Simulation summary

Formula  Space group  Functional  Result
LaS₃TeTl₂Y  No. 6  PET-MAD-S 1.6 (machine-learned potential)  G_H 17.09 GPa; Young's modulus (Voigt–Reuss–Hill average) 43.46 GPa; maximum zone-centre vibrational frequency of the computational cell 250.3 cm⁻¹; mixing enthalpy with respect to P2/m LaYTl₂S₄ and P2/m LaYTl₂Te₄ 16.12 meV per atom; Poisson's ratio ν_H in the Hill approximation 0.271; polycrystalline longitudinal sound velocity 3.049 km s⁻¹
N₆NbTi₅  No. 164  SevenNet-l3i5 (machine-learned potential)  G_H 127.9 GPa; Young's modulus (Voigt–Reuss–Hill average) 333.5 GPa; C11 444.6 GPa; C12 193.6 GPa; C13 211.1 GPa; C33 426.6 GPa
Gd2Co2Si5Ge  Amm2  MACE-MPA-0 (machine-learned potential)  G_H 70.38 GPa; Young's modulus (Voigt–Reuss–Hill average) 178.1 GPa; maximum zone-centre vibrational frequency of the computational cell 408.0 cm⁻¹; mixing enthalpy with respect to I4mm GdCoSi₃ and I4mm GdCoGe₃ 7.795 meV per atom; Poisson's ratio ν_H in the Hill approximation 0.265; polycrystalline longitudinal sound velocity 5.789 km s⁻¹
Nb6Cu3Ag  Amm2  PET-OMat-S (machine-learned potential)  G_H 52.33 GPa; Young's modulus (Voigt–Reuss–Hill average) 141.1 GPa; maximum zone-centre vibrational frequency of the computational cell 239.2 cm⁻¹; mixing enthalpy with respect to I4/mmm Nb₃Cu₂ and I4/mmm Nb₃Ag₂ 14.93 meV per atom; Poisson's ratio ν_H in the Hill approximation 0.348; polycrystalline longitudinal sound velocity 5.113 km s⁻¹
C₂LiN₃  No. 63  MACE-MPA-0+D3(BJ) (machine-learned potential)  G_H 18.05 GPa; Young's modulus (Voigt–Reuss–Hill average) 45.84 GPa; Poisson's ratio ν_H in the Hill approximation 0.270
AuCaSiZn₂  No. 107  MACE-MPA-0 (machine-learned potential)  G_H 30.51 GPa; Young's modulus (Voigt–Reuss–Hill average) 80.07 GPa; C11 103.7 GPa; C12 37.41 GPa; C13 61.18 GPa; C33 129.2 GPa
Zn3Ge3P3Sb2As  Cm  MACE-MPA-0 (machine-learned potential)  G_H 23.77 GPa; Young's modulus (Voigt–Reuss–Hill average) 61.88 GPa; maximum zone-centre vibrational frequency of the computational cell 337.3 cm⁻¹; mixing enthalpy with respect to R3m ZnGePAs and R3m ZnGePSb -0.947 meV per atom; Poisson's ratio ν_H in the Hill approximation 0.302; polycrystalline longitudinal sound velocity 4.190 km s⁻¹
O₄RuTa  No. 109  SevenNet-l3i5 (machine-learned potential)  G_H 72.10 GPa; Young's modulus (Voigt–Reuss–Hill average) 196.5 GPa; C11 459.2 GPa; C12 86.06 GPa; C13 188.4 GPa; C33 312.9 GPa
AlAs₃B₂InP  No. 8  PBEsol  G_H 51.24 GPa; Young's modulus (Voigt–Reuss–Hill average) 129.1 GPa; maximum zone-centre vibrational frequency of the computational cell 620.5 cm⁻¹; Poisson's ratio ν_H in the Hill approximation 0.259; hardness (Vickers, empirical estimate) 7.737 GPa; polycrystalline longitudinal sound velocity 5.753 km s⁻¹
BiK₂LaS₄  No. 10  SevenNet-l3i5 (machine-learned potential)  G_H 19.81 GPa; Young's modulus (Voigt–Reuss–Hill average) 50.62 GPa; Poisson's ratio ν_H in the Hill approximation 0.278; polycrystalline longitudinal sound velocity 4.006 km s⁻¹; isotropic aggregate V_S 2.223 km s⁻¹; Debye temperature derived from elastic moduli 240.8 K
SnZr₅  No. 65  PET-OMat-S (machine-learned potential)  G_H 26.11 GPa; Young's modulus (Voigt–Reuss–Hill average) 71.55 GPa; Poisson's ratio ν_H in the Hill approximation 0.370; polycrystalline longitudinal sound velocity 4.255 km s⁻¹; isotropic aggregate V_S 1.931 km s⁻¹; Debye temperature derived from elastic moduli 228.8 K
Cd₆MgSeTe₆  No. 160  PET-OMat-S+D3(BJ) (machine-learned potential)  G_H 12.09 GPa; Young's modulus (Voigt–Reuss–Hill average) 32.94 GPa; C11 60.09 GPa; C12 32.34 GPa; C13 27.32 GPa; C33 65.49 GPa